First-principles data

crystal, symmetry, case, theory, remark, result, experimental value
RuSi₂, "Fm3̄m, No. 225", lattice parameters set to NiSi₂ values, PBEsol, -, density of states N(E) averaged over approximately E_F ± 0.2 eV 0.618 states/eV per atom; mean magnitude of the group velocity on the Fermi surface 6.284 10⁵ m/s, -
PtCoPd₂Ge₄, "Pm, No. 6", -, optB88-vdW, -, density of states N(E) averaged over approximately E_F ± 0.2 eV 0.357 states/eV per atom, -
PbSi3, P-4m2, -, LDA, -, density of states N(E) averaged over approximately E_F ± 0.2 eV 0.068 states/eV per atom, -
PbCdSSe, Amm2, -, LDA, -, density of states N(E) averaged over approximately E_F ± 0.2 eV 0.149 states/eV per atom, -
CrNbS2Se2, P3m1, -, optB88-vdW, -, density of states N(E) averaged over approximately E_F ± 0.2 eV 0.599 states/eV per atom, -
CaZn₂PBi, "Pmmm, No. 47", -, LDA, -, density of states N(E) averaged over approximately E_F ± 0.2 eV 0.205 states/eV per atom, -
Ag₂YP₂, "I4/mmm, No. 139", lattice parameters set to YNi₂P₂ values, vdW-DF, -, density of states N(E) averaged over approximately E_F ± 0.2 eV 0.358 states/eV per atom, -
Sn₂Au₃Ni₃, "Pm, No. 6", -, r2SCAN, -, density of states N(E) averaged over approximately E_F ± 0.2 eV 0.453 states/eV per atom, -
InAu₃, "Pm3̄m, No. 221", -, r2SCAN, -, density of states N(E) averaged over approximately E_F ± 0.2 eV 0.291 states/eV per atom; mean magnitude of the group velocity on the Fermi surface 13.05 10⁵ m/s, -
SnTaCa₂O₆, "P4/mmm, No. 123", -, LDA, -, density of states N(E) averaged over approximately E_F ± 0.2 eV 0.419 states/eV per atom, -
HfMoN2, P-6m2, +1% biaxial strain in the (0001) plane, BLYP, -, density of states N(E) averaged over approximately E_F ± 0.2 eV 0.667 states/eV per atom, -
NbTaCN, "R3m, No. 160", +4.5% [11̄00]/[0001] shear strain, PBE, -, density of states N(E) averaged over approximately E_F ± 0.2 eV 0.296 states/eV per atom; mean magnitude of the group velocity on the Fermi surface 7.557 10⁵ m/s; E_strained − E_unstrained 12.52 meV per atom; shearing stress (τ) 8.088 GPa, -
InB₃Sb₄, "R3m, No. 160", -, PBE, doubtful, density of states N(E) averaged over approximately E_F ± 0.2 eV 0.291 states/eV per atom, -
CsCl-type CoHf, -, -, PBE, not the ground state, density of states N(E) averaged over approximately E_F ± 0.2 eV 1.001 states/eV per atom; mean magnitude of the group velocity on the Fermi surface 3.746 10⁵ m/s; spin polarization around the Fermi energy -9.81 %; isotropic shear modulus μ (Hill approximation) 64.98 GPa; E_VRH 172.1 GPa; second-order elastic constant C11 248.3 GPa, -
BaNi2P2, I4/mmm, +1% biaxial strain in the (001) plane, LDA, -, density of states N(E) averaged over approximately E_F ± 0.2 eV 0.731 states/eV per atom, -
Pt₃Ir₃Ta₂B₂, "P4mm, No. 99", -, r2SCAN, -, density of states N(E) averaged over approximately E_F ± 0.2 eV 0.319 states/eV per atom, -
In3NTe3, P-62m, on the lattice of Sc3NTe3, r2SCAN, -, density of states N(E) averaged over approximately E_F ± 0.2 eV 0.444 states/eV per atom, -
rhombohedral Sb, R-3m, at 3 GPa, PBE, doubtful, density of states N(E) averaged over approximately E_F ± 0.2 eV 0.084 states/eV per atom, -
Sn₈AuPd, "C222, No. 21", -, r2SCAN, -, density of states N(E) averaged over approximately E_F ± 0.2 eV 0.343 states/eV per atom, -
MoTaS₂Se₂, -, atomically thin sheet, SCAN, doubtful, density of states N(E) averaged over approximately E_F ± 0.2 eV 0.388 states/eV per atom, -
NiPtFe₃, "P4mm, No. 99", +0.8% strain applied along the [001] axis, PBEsol, doubtful, density of states N(E) averaged over approximately E_F ± 0.2 eV 0.803 states/eV per atom, -
ReMoS₂Se₂, -, "atomically thin sheet, +1.5% in-plane biaxial strain", PBEsol, -, density of states N(E) averaged over approximately E_F ± 0.2 eV 0.575 states/eV per atom, -
CsCl-type iron rhodium, -, -, PBEsol, -, density of states N(E) averaged over approximately E_F ± 0.2 eV 1.012 states/eV per atom; mean magnitude of the group velocity on the Fermi surface 3.090 10⁵ m/s; spin polarization around the Fermi energy -73.54 %; largest atomic spin magnetic moment 3.134 μB, "ordered moment 3.3 μB (CsCl type, for Fe, antiferromagnetic state, low temperature, near-equiatomic)"
Nb₂Se₅, "I4/mmm, No. 139", -, r²SCAN+rVV10, -, density of states N(E) averaged over approximately E_F ± 0.2 eV 0.499 states/eV per atom, -